Calculated properties

Formula  Symmetry  System  Functional  Remark  Result
YIrB$_{4}$  Pbam  193Ir Mössbauer effect  r²SCAN  -  Ir Mössbauer ΔE$_{Q}$ 0.23 mm/s; V$_{zz}$ at the Ir nucleus 1.45 ×10²¹ V/m²; η$_{Q}$(Ir) 0.53
Bi(HSeO$_{3}$)(SeO$_{3}$)  Cc  substitutional Pb impurity at the Bi site, Δμ at the growth limit of lowest defect ΔH$_{f}$  r2SCAN+rVV10 with HSE06 band edges  -  E$_{form}$ (E$_{F}$ at midgap) -0.14 eV
Ni$_{2}$AuSi$_{4}$  R$\bar{3}$m  197Au Mössbauer effect  r²SCAN  -  Au Mössbauer ΔE$_{Q}$ -3.08 mm/s; V$_{zz}$ at the Au nucleus -29.0 ×10²¹ V/m²; η$_{Q}$(Au) 0.00
ZnS  P63mc  holes  r2SCAN with spin–orbit coupling  -  Seebeck coefficient α for a doping density of 1e+18/cm³ at 300 K 562 uV/K; Seebeck coefficient α for a doping density of 1e+20/cm³ at 300 K 192 uV/K
GaHPo  Cm  -  r2SCAN shifted to the HSE06 gap with spin–orbit coupling  -  direct optical absorption onset E$_{onset}$ at 10 μm⁻¹ 2.20 eV
Ag$_{2}$HgHF$_{6}$  Pc  -  r²SCAN  -  magnetization 0.080 T
NaTaO$_{3}$(010)–Ti(0001) interface  -  -  r2SCAN+rVV10  the interface didn't stay intact  interfacial distance 1.05 Å
LiSr3IrO6  C2/c  -  r²SCAN  -  absolute value of the nuclear quadrupole coupling constant of iridium 464 MHz; highest Ir NQR frequency 234 MHz
Ta$_{4}$Nb$_{3}$Au$_{2}$  C2/m  197Au Mössbauer effect  r²SCAN  -  Au Mössbauer ΔE$_{Q}$ 1.55 mm/s; V$_{zz}$ at the Au nucleus 14.4 ×10²¹ V/m²; η$_{Q}$(Au) 0.31
Rb$_{2}$MnIr$_{3}$O$_{12}$  R$\bar{3}$m  -  r²SCAN  -  total spin moment M$_{spin}$ with spin–orbit coupling (SOC) 1.57 μB per formula unit
Mo$_{3}$CrGa$_{2}$C$_{2}$  P3m1  -  r²SCAN  -  T$_{Curie}$ 396 K; mean-field transition temperature T$_{MF}$ 847 K; θ$_{CW}$ 847 K; magnon stiffness constant D 202 meV Å²; micromagnetic exchange stiffness 1.9 pJ/m
Ba3Al4O9  P-1  holes  HSE06 with spin–orbit coupling  The holes are so heavy that they may hop rather than move in bands, which the calculation assumes  peak τ-scaled power factor σS²/τ at 600 K 4.7 ×10¹⁰ W/(m K² s); peak τ-scaled power factor σS²/τ at 900 K 5.7 ×10¹⁰ W/(m K² s)
Ba$_{4}$Mg$_{3}$Au  P4/mmm  197Au Mössbauer effect  r²SCAN  -  Au Mössbauer ΔE$_{Q}$ -0.78 mm/s; V$_{zz}$ at the Au nucleus -7.32 ×10²¹ V/m²; η$_{Q}$(Au) 0.00
I4/mmm Bi2O2Te(103) on P-4m2 CdZnTe2(112) [zincblende (110)]  -  -  r2SCAN+rVV10  -  interfacial dipole energy -0.65 eV
Tl$_{2}$PuS$_{2}$Cl$_{2}$  Cmcm  -  r2SCAN+rVV10  -  enthalpy of formation -1.40 eV atom⁻¹
chalcopyrite CuBSe$_{2}$  I$\bar{4}$2d  interstitial H  HSE  -  (+1/−1) charge transition level above the VBM 0.45 eV; (+1/−1) charge transition level below the CBM 1.94 eV
baddeleyite (zirconium dioxide)  -  pair made of a native O interstitial and interstitial H  r²SCAN  -  E$_{b}$ ($\mathrm{H_{i}}^{+1}$ + $\mathrm{O_{i}}^{+2}$ → ($\mathrm{H_{i}}$–$\mathrm{O_{i}}$)$^{+3}$, > 0 is attractive) -0.21 eV
BaCaO2  Pnma  Cl on O's site, site 4c at 0.16 0.25 0.75, in the growth that favours it most  r2SCAN with HSE06 band edges  further charges may be stable  formation energy at the VBM for charge state +1 -1.83 eV
BiAsTe$_{3}$  P2$_{1}$/m  p-type carriers  HSE06 with spin–orbit coupling  -  Seebeck coefficient α for a doping density of 1e+18/cm³ at 600 K -16 uV/K
La4Mg3Al  P4/mmm  -  r²SCAN  -  net magnetic moment μ 0.00 μB/atom
ScMgIr$_{2}$Ga$_{2}$  P$\bar{3}$m1  193Ir Mössbauer effect  r²SCAN  -  Ir Mössbauer ΔE$_{Q}$ 2.90 mm/s; V$_{zz}$ at the Ir nucleus 18.8 ×10²¹ V/m²; η$_{Q}$(Ir) 0.00
Ni$_{2}$RuRh$_{5}$  I4/mmm  -  r2SCAN with spin–orbit coupling  -  m$_{orb}$(Ru) for M ∥ c 0.052 Bohr magnetons; Ni orbital moment for magnetization along the a axis 0.056 Bohr magnetons; Ru orbital moment for magnetization along the a axis 0.063 Bohr magnetons
YMgNi$_{4}$  F$\bar{4}$3m  -  r²SCAN  -  average nickel spin moment with its induced spin polarisation included 0.13 Bohr magnetons
PdPtBi$_{4}$  P4/mmm  -  r2SCAN+rVV10  -  V$_{zz}$ at the Pt nucleus 1.46 ×10²¹ V/m²; η$_{Q}$(Pt) 0.00
In$_{2}$AsP(001) covered by Bi  -  -  r²SCAN  -  interfacial energy γ 0.52 J m-2
SrSO$_{4}$ (strontium sulfate)  P2$_{1}$/c  at a temperature of 600 K  r²SCAN  -  median heat-carrier MFP 3.7 nm
a-Al–N (50 at.% Al and 50 at.% N)  -  substitutional Se impurity at the Al site  HSE  this method failed its lab check in oxides; a learned potential made the glass  site-to-site standard deviation of the ε(+3/+2) transition level relative to the valence band maximum 0.37 eV; site-to-site standard deviation of the ε(+2/+1) transition level relative to the valence band maximum 0.50 eV; site-to-site standard deviation of the ε(+1/0) transition level relative to the valence band maximum 0.41 eV; site-to-site standard deviation of the ε(+2/0) transition level relative to the valence band maximum 0.19 eV
Sr$_{4}$Pd$_{3}$Au  Pmm2  197Au Mössbauer effect  r²SCAN  -  Au Mössbauer ΔE$_{Q}$ 2.28 mm/s; V$_{zz}$ at the Au nucleus 21.2 ×10²¹ V/m²; η$_{Q}$(Au) 0.26
Y$_{2}$NiP  P2$_{1}$/m  -  r²SCAN  -  enthalpy of formation -1.03 eV atom⁻¹
CaCo$_{4}$B  P6/mmm  -  r2SCAN with spin–orbit coupling  -  magneto-crystalline anisotropy energy density K$_{MCA}$ 1.46 MJ/m³; MCA energy 0.17 meV per magnetic atom
Ta$_{4}$AuGaC$_{2}$  P$\bar{6}$m2  -  r²SCAN  -  V$_{zz}$ at the Au nucleus -39.0 ×10²¹ V/m²; η$_{Q}$(Au) 0.00; absolute value of the nuclear quadrupole coupling constant of gold 516 MHz; highest Au NQR frequency 258 MHz
RbFeIrO$_{6}$  C2  -  r2SCAN+U  -  V$_{zz}$ at the Ir nucleus -20.2 ×10²¹ V/m²; η$_{Q}$(Ir) 0.91; absolute value of the nuclear quadrupole coupling constant of iridium 399 MHz; highest Ir NQR frequency 226 MHz